DFT results

Compound  System  Theory  Remark  Result
wurtzite Al₀.₆₇Sc₀.₃₃N(0001) film sandwiched between two Mo(110) electrodes under short-circuit boundary conditions  8 cation planes thick, ordered alloy with zigzag chains of the rarer cation, bcc Mo strained to fit the film, abrupt single-domain model, with 2/3 N added for each outermost cation at its top interface  TASK on r2SCAN+rVV10 geometries  not checked against measurements; an electrode reconstructed; such voltages were far off in lab checks, mostly with the wrong sign  built-in potential at zero displacement field (top minus bottom electron barrier) 0.55 V
single N-for-O substitution in an amorphous oxide with cation composition In:Ga:Zn = 2:2:1  at an O position whose bonds measured 1.82 and 1.86 Å to Ga and 1.95 Å to Zn before the defect was introduced  r²SCAN  a learned potential made the glass; not checked against measurements, and a related check on crystals missed; a single hole may be bound too weakly; one site in one model  defect correlation energy U_eff 1.13 eV
gas-phase reaction MoOCl4 + H2O → MoOCl3(OH) + HCl  -  ωB97M(2)//PBE0-D3(BJ)  not checked against measurements; the barrier from the reactants' complex may be much higher  enthalpy of activation, ΔH‡, at T = 298 K for a single step, with separated reactants as the zero of enthalpy 22.7 kJ mol⁻¹
reaction Ti(N(CH3)2)(NH3)* → Ti(N(CH3)2)* + NH3* on N/Ti-terminated TiN(100)  -  r2SCAN+rVV10//rev-vdW-DF2  the same calculation in rev-vdW-DF2 missed its lab check  energy barrier for the surface reaction from the adsorbed initial state 0.86 eV
a-InGaZnO₄ at a low density of 5.53 g/cm³  In atom (bonded to 5 O; 3.90 Å from the defect) at interstitial H (charge -1; as H on metal; nearest metals In at 1.9 Å, In at 2.0 Å, Zn at 2.2 Å, Ga at 3.2 Å and Zn at 3.3 Å)  HSE06 on r2SCAN geometries  such values missed their lab check, which had only other elements; a learned potential made the glass; usually not the lowest form at this charge  indium-115 quadrupolar coupling C_Q -206 MHz
gaseous SOF⁻  singlet, anion of: fluorooxosulfur  ωB97X-D3(BJ)  -  ZPVE 0.122 eV
a-In-Ga-O (cation ratio In:Ga = 1:1)  O atom (bonded to 3 In and 1 Ga; 3.20 Å from the defect) at an O vacancy (charge 0; the missing O was bonded to 1 In and 2 Ga; nearest metals Ga at 1.5 Å, Ga at 1.6 Å, In at 2.3 Å, In at 3.5 Å and Ga at 3.6 Å)  r²SCAN  not checked against measurements; a learned potential made the glass; includes a lasting rearrangement of the glass; with the core hole its sign may differ  O 1s binding energy shift in the initial-state approximation, relative to the O mean in the pristine film 0.82 eV; initial-state contribution to the O 1s binding energy shift, referenced to the same atom with no defect present 0.01 eV
beta-gallium oxide  carbon on the oxygen site adjacent to the oxygen vacancy (CO–VO), charge +1, spin 1/2, on the O site with 3 Ga at a mean 1.91 Å and the O site with 4 Ga at a mean 2.01 Å, about Cs symmetry, nucleus: O with 3 Ga at 1.82 to 1.96 Å, 2.82 Å from the atom with the most spin, mean of 2 alike  HSE06  this charge is never the stable one  net p-electron spin within the atom's projector augmented-wave sphere 0.017 electrons
amorphous Si3N4 with 4.3 NH2 and 4.3 NH per nm²  reaction N-H* + MoCl5 → N-MoCl4* + HCl at a full inhibitor layer of 2,2,6,6-tetramethyl-3,5-heptanedione (enol) (bound by Hthd + NH2* → C11H19O2* + NH3; 1.7 per nm²), 1.16 nm² cell, gas at 10 Pa  transition-state theory on r2SCAN+rVV10  not checked against measurements; a higher saddle may lie on the way; from a constrained structure, not a true saddle; its edge-sharing tetrahedra may be unusually reactive; its electronic state is in doubt; one patch of a glass that a learned potential made; the by-product is still bonded; the slab has a lower form; with estimated vibrations  log₁₀ of the net reaction rate per surface site (s⁻¹) at 250 °C, side reactions ignored -11.7; log₁₀ of the net reaction rate per surface site (s⁻¹) at 400 °C, side reactions ignored -9.5; log₁₀ of the net reaction rate per surface site (s⁻¹) at 550 °C, side reactions ignored -8.2
the asymmetric 50° grain boundary (-3 0 1)/(-5 -1 8) in C11b MoSi2  -  LAK + Landauer transport  the same calculation in r2SCAN missed its lab check on pure metals' clean boundaries; sensitive to the cell, as the crystal has few channels; a form of nearly equal energy has another resistance  specific resistance (resistance × area) 73.9 fΩ m²; ⟨R⟩ for electrons impinging from the (-3 0 1) grain 88.4 %; ⟨R⟩ for electrons impinging from the (-5 -1 8) grain 89.8 %; Landauer G/A 0.01206 ×10¹⁵ S/m²
Mo-substituted SnO₂ (P42/mnm, 3.12% of the Sn sublattice, dopant concentration 8.6×10²⁰ cm⁻³)  periodic charge-neutral doping, pristine r2SCAN lattice constants, SOC not included  r²SCAN  the same calculation in HSE06 missed its lab check; dopant states pin the Fermi level, so the carrier count is an estimate  shift of the absorption onset to higher energy on filling the rigid bands of the undoped host with as many electrons 0.340 eV; rigid-band conductivity effective mass of the pure host at the same free-electron density 0.258 m_0; unscreened Drude plasma frequency of the pure host with equivalent rigid-band electron doping 0.678 eV
hydrogenated amorphous silicon (a-Si:H) containing 10% hydrogen (H₁₂Si₁₀₈ supercell)  one NH3 molecule, one simulation cell's bottleneck, ring of 12 Si atoms, centered 2.25 Å from the closest atom of the pristine glass, closest contact H···H = 1.79 Å  r2SCAN on r2SCAN+rVV10 geometries  not checked against measurements; a learned potential made the glass; bonds of the glass change; for the intact gas, which may also react with the glass; another electronic state may be lower; a lower path may be missing; counted from a lower form of the glass  percolation barrier for diffusion through the glass, measured from the deepest site 3.90 eV
gaseous ZrCl3Br⁺  doublet, cation of: bromotrichlorozirconium  ωB97X-D3(BJ)  -  ZPVE 0.124 eV; harmonic frequency of the softest vibrational mode 52 cm⁻¹; highest harmonic frequency 493 cm⁻¹
gas-phase ligand exchange Ir(acac)(CO)2 + Al(CH3)2Cl → IrCl(CO)2 + Al(acac)(CH3)2  acac: acetylacetonate  PBE0-D3(BJ)//ωB97X-D3(BJ)  not checked against measurements  enthalpy change at 298 K from the separated reactants to the singlet activated complex of step 2 of 2 -77.5 kJ mol⁻¹
Ge (germanium)  substitutional sulfur adjacent to oxygen in an interstitial position (S_Ge–Oᵢ), at the experimental lattice parameters, charge state +2  r²SCAN  -  net Bader charge of one germanium atom located 1.6 Å from the centre of the defect 0.82 e; ⟨q_Bader⟩ over 2 Ge atoms at 2.8 Å from the defect centre 0.22 e; net Bader charge of one germanium atom located 3.2 Å from the centre of the defect 0.55 e; net Bader charge of one germanium atom located 3.5 Å from the centre of the defect -0.01 e; average Bader charge of 3 Ge atoms 3.6 Å from the defect center (lower-valued of 2 types at that distance) 0.01 e; Bader charge of one Ge atom 3.6 Å from the defect center (higher value of the 2 types at that distance) 0.24 e
reaction Ru(PhEt)(chd)* → Ru(chd)* + PhEt* on Ru(0001) precovered with 10.1 H per nm²  1.59 nm² cell, PhEt: ethylbenzene, chd: 1,3-cyclohexadiene  harmonic transition-state theory on optB88-vdW//rev-vdW-DF2  the same calculation in rev-vdW-DF2 missed its lab check on clean surfaces' barriers; the search may have missed a lower arrangement of the layer; the path may rise further; only an estimate, as no saddle converged; may be too fast, as any rise to the separated fragments isn't counted  log10 of the forward rate constant in s⁻¹ at 200 °C -0.4; log10 of the forward rate constant in s⁻¹ at 300 °C 1.8; log10 of the forward rate constant in s⁻¹ at 400 °C 3.4